{"compound": "Li2AgP", "space_group": "P63/mmc, hexagonal", "system": "Mn incorporated on the Ag sublattice, substitution level 1/6", "method": "SevenNet-0 (machine-learned potential)", "energy of substitution [eV]": 0.50}